Relaxed structures from a DFT study of Ga on Al's site next to N on O's site in Al2O3 (R-3c)

They can include metastable forms, forms that only their symmetry keeps from distorting, and reference structures, such as a clean host or a free molecule. Many lattices were held, and may come from another functional. Learned potentials proposed many of the starting structures, and made any amorphous part.

A supercell with the defect (75 Al, 1 Ga, 1 N and 113 O atoms, net moment 1 μB), relaxed in HSE06:
190
Lattice="4.7596 10.9917 -4.3321 7.1393 -9.6178 -4.3321 -11.8989 -1.374 -4.3321" pbc="T T T"
Al 0 0 -11.072
Al 0.003 -2.748 -10.592
Al -2.373 1.379 -10.601
Al 2.379 1.376 -10.581
O -3.103 -2.868 -9.755
O -3.269 -0.016 -9.784
O 6.217 -0.001 -9.755
O -3.101 2.866 -9.752
O -3.107 5.388 -9.75
O -3.11 -5.384 -9.745
O -0.919 -4.122 -9.748
O 1.653 -2.856 -9.748
O -0.72 -1.264 -9.749
O 4.031 -1.261 -9.75
O 1.459 0.002 -9.743
O -0.726 1.264 -9.748
O 4.03 1.262 -9.746
O 1.651 2.86 -9.738
O -0.919 4.125 -9.744
Al -4.76 -5.498 -8.905
Al 0.003 -5.488 -8.897
Al -2.366 -1.387 -8.914
Al 2.382 -1.374 -8.906
Al 7.141 -1.373 -8.916
Al 0.001 2.75 -8.901
Al 4.762 2.746 -8.904
Al -4.755 2.772 -8.912
Al -2.383 6.871 -8.903
Al -4.764 -8.242 -8.422
Al -2.381 -4.124 -8.422
Al 2.383 -4.122 -8.424
Ga -4.735 0.023 -8.39
Al 0.003 0.002 -8.424
Al 4.764 -0.002 -8.425
Al 9.521 0 -8.431
Al -2.374 4.127 -8.422
Al 2.383 4.119 -8.417
Al -4.764 8.247 -8.42
O -3.841 -9.615 -7.577
O -6.41 -8.355 -7.582
O -1.659 -8.351 -7.565
O -4.032 -6.759 -7.578
O 0.725 -6.757 -7.575
O -6.217 -5.504 -7.581
O -1.458 -5.494 -7.576
O 3.303 -5.495 -7.58
O -4.033 -4.24 -7.581
O 0.732 -4.235 -7.58
O 5.491 -4.237 -7.584
O -6.419 -2.666 -7.592
O -1.637 -2.644 -7.584
O 3.108 -2.638 -7.584
O 7.874 -2.641 -7.586
O -3.798 -1.429 -7.577
O 0.925 -1.373 -7.581
O 5.681 -1.39 -7.602
O 10.442 -1.373 -7.585
N -6.44 -0.071 -7.57
O -1.65 -0.11 -7.584
O 3.116 -0.111 -7.574
O 7.872 -0.118 -7.602
O 0.732 1.485 -7.577
O 5.488 1.487 -7.591
O 10.256 1.486 -7.592
O -3.978 1.566 -7.571
O 3.304 2.742 -7.569
O 8.069 2.742 -7.595
O -6.207 2.777 -7.574
O -1.443 2.758 -7.578
O -4.024 4.038 -7.583
O 0.736 4.012 -7.575
O 5.482 4.015 -7.593
O -6.41 5.615 -7.582
O -1.648 5.613 -7.582
O 3.108 5.607 -7.579
O -3.836 6.877 -7.58
O 0.922 6.867 -7.582
O -6.411 8.134 -7.581
O -1.65 8.139 -7.591
O -4.037 9.729 -7.573
Al -7.141 -6.872 -6.737
Al -2.384 -6.866 -6.731
Al 2.38 -6.869 -6.739
Al -4.776 -2.758 -6.741
Al 0.004 -2.75 -6.741
Al 4.761 -2.754 -6.746
Al 9.525 -2.748 -6.739
Al -7.15 1.438 -6.688
Al -2.353 1.385 -6.73
Al 2.38 1.369 -6.733
Al 7.141 1.364 -6.746
Al -4.758 5.507 -6.739
Al 0.002 5.497 -6.738
Al 4.76 5.496 -6.741
Al -2.383 9.619 -6.739
Al 2.378 -9.617 -6.263
Al -4.76 -5.497 -6.258
Al -0.002 -5.498 -6.253
Al 4.76 -5.501 -6.257
Al -7.212 -1.373 -6.253
Al -2.377 -1.379 -6.257
Al 2.378 -1.379 -6.26
Al 7.146 -1.392 -6.278
Al 4.765 2.75 -6.259
Al -9.533 2.751 -6.254
Al -4.744 2.768 -6.255
Al 0.013 2.753 -6.254
Al -2.377 6.871 -6.257
Al 2.381 6.868 -6.259
Al 7.14 6.869 -6.261
O -5.513 -1.457 -5.463
O 6.397 0.075 -5.483
O 6.427 2.685 -5.472
O 4.031 -9.732 -5.427
O 1.65 -8.132 -5.419
O 6.408 -8.132 -5.417
O -0.925 -6.871 -5.409
O 3.837 -6.872 -5.418
O -3.11 -5.607 -5.413
O 1.65 -5.609 -5.416
O 6.409 -5.609 -5.414
O -5.492 -4.004 -5.416
O -0.731 -4.011 -5.415
O 4.028 -4.02 -5.416
O -8.077 -2.755 -5.409
O 1.455 -2.751 -5.417
O 6.217 -2.76 -5.424
O -3.311 -2.747 -5.409
O -10.257 -1.487 -5.409
O -0.728 -1.485 -5.417
O 4.025 -1.508 -5.423
O -7.892 0.121 -5.377
O -3.112 0.116 -5.426
O 1.659 0.111 -5.416
O -10.448 1.376 -5.409
O -5.679 1.396 -5.403
O -0.915 1.376 -5.415
O 3.872 1.368 -5.376
O -7.878 2.649 -5.402
O -3.098 2.645 -5.405
O 1.665 2.631 -5.41
O -5.485 4.242 -5.41
O -0.722 4.234 -5.413
O 4.034 4.234 -5.412
O -3.298 5.5 -5.413
O 1.461 5.494 -5.414
O 6.216 5.507 -5.418
O -0.725 6.757 -5.422
O 4.03 6.759 -5.416
O 1.651 8.354 -5.426
O 6.405 8.353 -5.418
O 3.835 9.616 -5.42
Al 4.757 -8.247 -4.579
Al -2.383 -4.123 -4.572
Al 2.374 -4.127 -4.574
Al 4.785 -0.062 -4.584
Al -9.534 0.002 -4.559
Al -4.766 0.007 -4.581
Al 0.004 0 -4.572
Al -2.374 4.127 -4.569
Al 2.386 4.122 -4.568
Al 4.757 8.245 -4.574
Al 2.38 -6.874 -4.092
Al -4.758 -2.752 -4.094
Al -0.005 -2.751 -4.095
Al 4.753 -2.773 -4.096
Al -7.15 1.371 -4.069
Al -2.382 1.378 -4.089
Al 2.393 1.368 -4.078
Al 0.004 5.494 -4.093
Al 4.761 5.504 -4.092
O 0.919 -4.123 -3.253
O -1.654 -2.861 -3.254
O 3.102 -2.869 -3.25
O -4.037 -1.261 -3.264
O 0.718 -1.266 -3.251
O -1.46 0.001 -3.254
O -4.032 1.262 -3.251
O 3.107 -5.388 -3.25
O -6.218 0 -3.249
O 3.271 -0.029 -3.244
O 0.731 1.26 -3.248
O -1.648 2.859 -3.246
O 3.104 2.867 -3.234
O 0.922 4.121 -3.247
O 3.11 5.385 -3.248
Al -2.383 -1.375 -2.414
Al 2.357 -1.392 -2.406
Al 0 2.745 -2.405
Al -0.005 0.001 -1.925
